First-principles data

| formula | space group | method | result |
|---|---|---|---|
| Zn2Sn2As3P | C2, #5 | r2SCAN+rVV10 | dE_g/dP 73.1 meV/GPa; theoretical ∂E_g/∂(ln V) -4.95 eV; theoretical V(∂E_g^dir/∂V) -4.95 eV; bulk modulus 67.6 GPa |
| Pb(N3)Br | Pnma, #62 | r2SCAN | dE_g/dP -141 meV/GPa; theoretical ∂E_g/∂(ln V) 3.74 eV; theoretical V(∂E_g^dir/∂V) 2.78 eV; bulk modulus 26.5 GPa |
| Na6Pb3P4S16 | R3m, #160 | r2SCAN | dE_g/dP -39.2 meV/GPa; theoretical ∂E_g/∂(ln V) 0.97 eV; theoretical V(∂E_g^dir/∂V) 0.83 eV; bulk modulus 24.7 GPa |
| Ag2Ni3F8 | C2/m, #12 | r2SCAN+U | dE_g/dP -17.4 meV/GPa; theoretical ∂E_g/∂(ln V) 1.16 eV; theoretical V(∂E_g^dir/∂V) 0.77 eV; d ln μ/d ln V of the magnetic moment μ -0.01; bulk modulus 66.6 GPa |